Formula  Symmetry  Case  Method  Remark  Result
InP (indium phosphide)  F-43m  diffusion of In-site La via In vacancies, zinc-blende, q=-3  HSE06 hybrid DFT  The r2SCAN search in 216 sites also met a path whose top is at only about 1.9 eV  migration barrier (in all three dimensions) 2.17 eV
diamond (C)  -  Ge_C-N_C  HSE06 hybrid DFT  shallow levels aren't counted  highest stable charge 1 e; lowest stable charge -1 e